When Tc on Si's site in diamond cubic Si [Fd-3m] (charge 0, spin 1/2, about D2d symmetry, nucleus: Si with 4 Si at 2.35 to 2.36 Å, 3.87 Å from the atom with the most spin, mean of 8 alike) is calculated with PBEsol on HSE06 geometries (remark: another electronic state than HSE06's; not a gapped ground state in this method), the site spin magnetisation (Voronoi-cell integration) is 0.003 electrons.